Calculated properties

Calculations on a free-standing (010) slab of polar orthorhombic (Pca21) Hf0.5Zr0.5O2 with 12 cation layers (c-axis polarization, alternating hafnium and zirconium planes, uncovered surfaces) with r²SCAN+rVV10 (remark: not checked against measurements) yield a d_1,2 (cation layers numbered from the surface, mean of both surfaces) of 2.264 Å, a d_2,3 (cation layers numbered from the surface, mean of both surfaces) of 2.701 Å, a d_3,4 (cation layers numbered from the surface, mean of both surfaces) of 2.334 Å, a d_4,5 (cation layers numbered from the surface, mean of both surfaces) of 2.695 Å, a d_5,6 (cation layers numbered from the surface, mean of both surfaces) of 2.341 Å and a d_6,7 (cation layers numbered from the surface, mean of both surfaces) of 2.694 Å.